Computed values

cubic ScZrRuIr (F4̄3m); optB88-vdW; min. optical phonon freq. at Γ (imag. as negative): 156.8 cm⁻¹
LaNi4Ge2 (I4/mcm); PBEsol; min. optical phonon freq. at Γ (imag. as negative): 62.81 cm⁻¹
monoclinic ordered Cd₀.₈Hg₀.₂S₀.₈Se₀.₂ (Cm); PET-MAD-S 1.6+D3(BJ) (machine-learned potential); min. optical phonon freq. at Γ (imag. as negative): 22.76 cm⁻¹
hexagonal Pd₃Cu (P6₃/mmc); MACE-MPA-0 (machine-learned potential); min. optical phonon freq. at Γ (imag. as negative): 55.63 cm⁻¹
Mg2Zn3STe4 (R3m); LDA; min. optical phonon freq. at Γ (imag. as negative): 27.08 cm⁻¹
Sr3NiAg (C2/m); PBEsol; min. optical phonon freq. at Γ (imag. as negative): 15.77 cm⁻¹
tetragonal YHf₄Co₅ (P4/mmm); PBEsol; min. optical phonon freq. at Γ (imag. as negative): 35.91 cm⁻¹
tetragonal LaIrSbO (P4/nmm); SevenNet-l3i5 (machine-learned potential); min. optical phonon freq. at Γ (imag. as negative): 47.39 cm⁻¹